bare Al(111), ordered monolayer of the thiol C11H22S (R-SH → RS* + ½ H2, R = undec-10-enyl), 4.84 molecules per nm², 1 per cell by r2SCAN+rVV10 on rev-vdW-DF2 geometries (remark: not checked against measurements) → work function Φ of the uncoated substrate 4.21 eV
bare Ir(111), ordered monolayer of the alkyne C20H38 (R-C≡CH → RCC* + ½ H2, R = octadecyl), 3.93 molecules per nm², 1 per cell by optB88-vdW on rev-vdW-DF2 geometries (remark: not checked against measurements; noisy by about 0.05 eV) → work function Φ of the uncoated substrate 5.77 eV
bare Ta(110), ordered monolayer of the carboxylic acid C12H22O2 (R-COOH → RCOO* + ½ H2, R = undec-10-enyl), 3.72 molecules per nm², 2 per cell by optB88-vdW on rev-vdW-DF2 geometries (remark: not checked against measurements; noisy by about 0.05 eV) → work function Φ of the uncoated substrate 4.99 eV
clean titanium (0001) surface, ordered monolayer of the amine C6H7N (R-NH2 → RNH2*, R = phenyl), molecules packed at 4.49 per nm², 2 to a cell by optB88-vdW on rev-vdW-DF2 geometries (remark: not checked against measurements; r2SCAN+rVV10's magnetism here may be an artefact; noisy by about 0.05 eV) → work function Φ of the uncoated substrate 4.58 eV